Task: estimate the r2SCAN+rVV10 result for GeAs (R3m) (at 300 K).
Answer: lattice thermal conductivity along the a axis 44 W/(m K), lattice thermal conductivity along the b axis 44 W/(m K) and lattice thermal conductivity κ<sub>l</sub> in the c direction 2.9 W/(m K)

Q: What does r2SCAN+rVV10 give for ZrGeSe3S (No. 36) (absolute temperature 600 K)?
A: The phonon thermal conductivity is 3.5 W/(m K), the isotopically pure lattice thermal conductivity is 3.5 W/(m K), the lattice thermal conductivity at a grain size of 100 nm is 2.5 W/(m K), the lattice thermal diffusivity α<sub>L</sub> is 2.1 mm²/s, the ρc_v is 1.69 MJ/(m³ K) and the C<sub>v</sub>-weighted anharmonic phonon linewidth as % of frequency is 2.1.